r2SCAN meta-GGA run on PrRu2B (Pnma) finished: formation energy per atom = -0.32 eV/atom
GGA-PBEsol run on Ag5Zn8 (I-43m) finished: formation energy per atom = -0.07 eV/atom [lab value: formation enthalpy = -103 kJ/mol (298 K)]
r2SCAN meta-GGA run on Hg3ZnTe4 (I-42m) finished: formation energy per atom = -0.29 eV/atom
HSE06 hybrid DFT run on AgVF6 (C2/m) finished: formation energy per atom = -2.45 eV/atom